Calculations on a-Ca0.7Sc0.3O1.15 on a 4H-SiC substrate with r2SCAN meta-GGA (remark: a learned potential made the glass) yield a mass density of the insulator of 3.131 g/cm3 and an optical dielectric constant of the insulator of 3.486.
Calculations on a-Sc0.7Mg0.3O1.35 on a 4H-SiC substrate with r2SCAN meta-GGA (remark: a learned potential made the glass) yield a mass density of the insulator of 3.499 g/cm3 and an optical dielectric constant of the insulator of 3.841.
With r2SCAN meta-GGA, we obtain for a-Al0.9Hf0.1O1.55 on a gallium nitride substrate (remark: a learned potential made the glass) a mass density of the insulator of 3.883 g/cm3 and an optical dielectric constant of the insulator of 2.891.
With r2SCAN meta-GGA, we obtain for a-Ti0.8Ho0.2O1.9 on a silicon substrate (remark: a learned potential made the glass; this method failed its lab check) a mass density of the insulator of 4.445 g/cm3 and an optical dielectric constant of the insulator of 4.549.